We ran r2SCAN on C on O's site next to Hf on Ga's site in beta-Ga2O3 (space group C2/m) (charge -1, at a 6-fold site of Ga and a 4-fold site of O, C1 symmetry) and found that its ⟨d(C–Ga)⟩ over 2 Ga neighbors of the defect C is 1.888 Å and its total magnetic moment (spin contribution) is 0 Bohr magnetons.